Simulation summary

At the vdW-DF2 level, monoclinic FeCrV₄Nb₆ in C2/m shows a density of states within about 0.4 eV of the Fermi level of 1.390 states/eV per atom.